DFT results

compound & symmetry & case & theory & N_unpaired (q = +1) & N_unpaired (q = 0) & N_unpaired (q = -1) \\
\hline
InZn3AgS5 & P1, No. 1 & N_S, site 1a at 0.86 0.13 0.4 & r2SCAN with HSE06 band edges & 0.00 & 1 & 0.00 \\